DFT results

* VSn2Se6 (P-3m1): rev-vdW-DF2 (remark: doubtful: it includes the strain energy of another functional's geometry) E$_{form}$ -0.39 eV/atom